{"compound": "InMg2N4Sb", "space_group": "No. 31", "system": "carbon substitutional on nitrogen (CN), at (0, 0.35, 0.1), Wyckoff 2a", "method": "HSE06", "(2+/3+) charge transition level above the VBM [eV]": 1.07, "(2+/3+) charge transition level below the CBM [eV]": 1.18, "(-/0) charge transition level above the VBM [eV]": 1.75, "(-/0) charge transition level below the CBM [eV]": 0.49}